With rev-vdW-DF2, we obtain for Bi2SbGaTe6 (Cm) (biaxially strained by +1.5% in the (100) plane) a strain energy per atom of 2.339 meV/atom and a mean in-plane stress σ∥ (positive = tensile) of 0.775 GPa.

Calculations on Sn3Ge4Te7 (C2/m) (+3% biaxial strain in the (010) plane, other dimensions held) with PBE yield a strain energy per atom of 15.44 meV/atom and a mean in-plane stress σ∥ (positive = tensile) of 2.471 GPa.

With SevenNet-0 (machine-learned potential), we obtain for LaLuO3 (lanthanum lutetium oxide) (P3m1) (biaxially strained by -1.6% in the (0001) plane) a strain energy per atom of 6.279 meV/atom and a mean in-plane stress σ∥ (positive = tensile) of -4.358 GPa.

Calculations on orthorhombic sodium tetrafluoroborate (biaxially strained by +0.5% in the (100) plane) with RPBE yield a strain energy per atom of 0.118 meV/atom and a mean in-plane stress σ∥ (positive = tensile) of 0.250 GPa.

Calculations on Ti2Pt2SiGe (P-4m2) (ε_[100] = -2.4%, uniaxial) with PBE yield a strain energy per atom of 5.760 meV/atom and a uniaxial stress (+ tensile, − compressive) of -4.254 GPa.

With PET-MAD-S 1.6 (machine-learned potential), we obtain for Ba2ZrTiO6 (P4/mmm) (biaxially strained by +1% in the (110) plane) a strain energy per atom of 2.831 meV/atom and a mean in-plane stress σ∥ (positive = tensile) of 3.231 GPa.

Calculations on CrTaO4 (chromium tantalate) (I41md) (biaxially strained by +2% in the (001) plane) with SevenNet-0 (machine-learned potential) yield a strain energy per atom of 8.499 meV/atom and a mean in-plane stress σ∥ (positive = tensile) of 5.873 GPa.

With CHGNet 0.3.0 (machine-learned potential), we obtain for CoNi3Si4 (Pm) (ε_[010] = +2%, uniaxial) (remark: doubtful: it relaxed to a cell whose proportions differ from the given one's by over 8%) a strain energy per atom of 0.976 meV/atom and a uniaxial stress (+ tensile, − compressive) of 1.460 GPa.

Calculations on ordered Sn0.25Si0.75 (P3m1) (biaxially strained by +0.8% in the (0001) plane) with revPBE yield a strain energy per atom of 1.471 meV/atom and a mean in-plane stress σ∥ (positive = tensile) of 1.194 GPa.

With MACE-MPA-0 (machine-learned potential), we obtain for SnGe2SiO8 (Cmmm) (ε_[100] = -0.5%, uniaxial) a strain energy per atom of 0.304 meV/atom and a uniaxial stress (+ tensile, − compressive) of -1.964 GPa.

Calculations on sinoite (disilicon dinitride oxide) (biaxially strained by +2.4% in the (010) plane) with PBE+D4 yield a strain energy per atom of 13.47 meV/atom and a mean in-plane stress σ∥ (positive = tensile) of 7.595 GPa.

Calculations on rock-salt sodium bromide (Fm-3m) (biaxially strained by -1.5% in the (111) plane) with PET-MAD-S 1.6 (machine-learned potential) yield a strain energy per atom of 1.484 meV/atom and a mean in-plane stress σ∥ (positive = tensile) of -0.603 GPa.

With PBE+D3(BJ), we obtain for ordered SbTe0.5Se0.5 (P3m1) (biaxially strained by +2% in the (0001) plane) a strain energy per atom of 5.452 meV/atom and a mean in-plane stress σ∥ (positive = tensile) of 1.510 GPa.

Calculations on WTiO4 (Cmmm) (+3% biaxial strain in the (010) plane) with MACE-MPA-0 (machine-learned potential) (remark: doubtful: it relaxed to a cell whose proportions differ from the given one's by over 8%) yield a strain energy per atom of 24.38 meV/atom and a mean in-plane stress σ∥ (positive = tensile) of 10.89 GPa.

Calculations on titanium dioxide(B) (C2/m) (biaxially strained by -3% in the (001) plane) with PET-OMat-S (machine-learned potential) yield a strain energy per atom of 23.06 meV/atom and a mean in-plane stress σ∥ (positive = tensile) of -9.668 GPa.

Calculations on BaCl2 (barium chloride) (Pnma) (biaxially strained by -1.2% in the (001) plane) with PET-OMAD-S+D3(BJ) (machine-learned potential) yield a strain energy per atom of 1.389 meV/atom and a mean in-plane stress σ∥ (positive = tensile) of -0.690 GPa.

With Stillinger-Weber (force field), we obtain for an ultrathin sheet of ordered WS0.5Se1.5 (uniaxially strained in-plane by +1.6%, normal to a shortest lattice vector) a strain energy per atom of 3.000 meV/atom and a σ2D (uniaxial, tensile positive) of 1.950 N/m.

With PET-OMat-S (machine-learned potential), we obtain for ordered Mg0.25Zn0.75O (Amm2) (ε_[010] = -1.6%, uniaxial) a strain energy per atom of 1.196 meV/atom and a uniaxial stress (+ tensile, − compressive) of -1.950 GPa.

Calculations on pyrite-type platinum diantimonide (Pa-3) (+3% biaxial strain in (001), no Poisson relaxation) with PET-OMat-S (machine-learned potential) yield a strain energy per atom of 29.67 meV/atom and a mean in-plane stress σ∥ (positive = tensile) of 6.209 GPa.

With PET-MAD-S 1.6 (machine-learned potential), we obtain for SnGe3 (R3m) (+2% biaxial strain in the (11-20) plane, other dimensions held) a strain energy per atom of 8.155 meV/atom and a mean in-plane stress σ∥ (positive = tensile) of 2.392 GPa.

Calculations on Cd3S2Se (P3m1) (-3% biaxial strain in the (0001) plane, other dimensions held) with PBE yield a strain energy per atom of 20.68 meV/atom and a mean in-plane stress σ∥ (positive = tensile) of -3.975 GPa.

With GFN1-xTB (tight binding), we obtain for In3Ga2AlN6 (P3m1) (+1.5% shear strain between [11-20] and [1-100]) a strain energy per atom of 0.390 meV/atom and a stress in shear of 0.563 GPa.

Calculations on SrCaCu2O4 (P4/mmm) (biaxially strained by -2% in the (110) plane) with PET-OMat-S (machine-learned potential) yield a strain energy per atom of 8.093 meV/atom and a mean in-plane stress σ∥ (positive = tensile) of -5.240 GPa.

With PBEsol, we obtain for an ultrathin sheet of ordered GaTe0.5Se0.5 (+3% in-plane biaxial strain) a strain energy per atom of 13.46 meV/atom and an avg. in-plane σ2D (tension > 0) of 2.130 N/m.

With PET-OMat-S (machine-learned potential), we obtain for ordered Hf0.25Ti0.75O2 (Cm) (shear strain of +3.6% between the [001] and [010] directions) a strain energy per atom of 2.606 meV/atom and a stress in shear of 1.790 GPa.

With PBEsol, we obtain for GeSi2O6 (C222) (+3% biaxial strain in (010), no Poisson relaxation) a strain energy per atom of 21.78 meV/atom and a mean in-plane stress σ∥ (positive = tensile) of 7.954 GPa.

With SevenNet-0 (machine-learned potential), we obtain for Ti3Co3Ge2Si (P-6) (biaxially strained by -2% in the (0001) plane) a strain energy per atom of 5.942 meV/atom and a mean in-plane stress σ∥ (positive = tensile) of -3.725 GPa.

With MACE-MPA-0 (machine-learned potential), we obtain for Pb2CGe (P63mc) (ε_[1-100] = +1.2%, uniaxial) a strain energy per atom of 0.494 meV/atom and a uniaxial stress (+ tensile, − compressive) of 0.538 GPa.

With PBE, we obtain for W3MoO12 (Pmm2) (+0.8% uniaxial strain along [010]) a strain energy per atom of 0.565 meV/atom and a uniaxial stress (+ tensile, − compressive) of 1.682 GPa.

Calculations on Ti2WMoSi4 (Pm) (+3% biaxial strain in the (001) plane) with PET-MAD-S 1.6 (machine-learned potential) (remark: doubtful: it relaxed to a cell whose proportions differ from the given one's by over 8%) yield a strain energy per atom of 23.87 meV/atom and a mean in-plane stress σ∥ (positive = tensile) of 8.142 GPa.

Calculations on ordered Sn0.375Si0.125Ge0.5 (P3m1) (-3.6% biaxial strain in (11-20), no Poisson relaxation) with optB88-vdW yield a strain energy per atom of 29.43 meV/atom and a mean in-plane stress σ∥ (positive = tensile) of -4.968 GPa.

With Stillinger-Weber (force field), we obtain for 6H-ZnS (P63mc) (+0.8% biaxial strain in the (0001) plane) a strain energy per atom of 0.734 meV/atom and a mean in-plane stress σ∥ (positive = tensile) of 0.738 GPa.